Calculated properties

We ran HISS + transition-state theory with r²SCAN prefactors on an O vacancy in amorphous InGaZnO4 (cooled at 3 K/ps) (mean over sites) (remark: a learned potential made the glass; not checked against measurements) and found that its log10 of the lowest-barrier hop's rate per second (charge +2, the vacancy moves, at 100 °C) is 2.7, its log10 of the lowest-barrier hop's rate per second (charge +2, the vacancy moves, at 250 °C) is 5.6 and its log10 of the lowest-barrier hop's rate per second (charge +2, the vacancy moves, at 400 °C) is 7.3.